crystal, symmetry, method, remark, ΔH_mix relative to KMnFeAs2 (Cmme) and NaMnFeAs2 (Cmme) [meV per atom]
KNaMn2Fe2As4, Cmm2, r2SCAN, doubtful: it includes the strain energy of another functional's geometry, 9.989